First-principles data

At the PET-MAD (a learned potential) level, Si hopping along Si⁰-Si³⁺-O at a Si(110)/SiO2 interface, model D (entry 18: Si-Si 2.36 Å, Si-O-Si 129°) at -2.0% strain shows a reaction energy ΔE for the diffusion step of 0.549 eV and a migration energy barrier of 1.24 eV.